Calculated properties

Formula & Symmetry & System & Method & Remark & Result \\
\hline
HfCoNiSi$_{3}$ & R3m & -0.5% biaxial strain in the (0001) plane & DFT-PBEsol & without LO-TO splitting & highest zone-center phonon 353 cm-1 \\
SrZn2SnSi & I4mm & - & OFR2 & doubtful: it includes the strain energy of another functional's geometry & formation energy -0.32 eV/atom \\
Mo4C2SiGe & P-6m2 & - & DFT-r2SCAN & - & density of states within about 0.2 eV of the Fermi level 0.548 states/eV per atom \\
PtPd$_{5}$ & P-6m2 & on the lattice of PtAg5 & DFT-PBEsol & - & calculated band gap 0.00 eV \\
zinc-blende BeTe & - & +0.5% uniaxial strain along [001] & GFN1-xTB (tight binding) & - & volume 21.5 Å³/atom \\
KAuO2 & Cmcm & +1.5% biaxial strain in the (001) plane, other dimensions held & DFT-r2SCAN & - & energy relative to the unstrained cell 1.964 meV/atom; mean in-plane stress, positive in tension 1.058 GPa \\
RbLiNa$_{2}$SeS & Imm2 & - & DFT-r2SCAN & - & hole mass (harmonic mean over directions) 0.925 m_e \\
Al3GaInN5 & Imm2 & - & DFT-HSE06 & - & calculated smallest direct gap 3.909 eV \\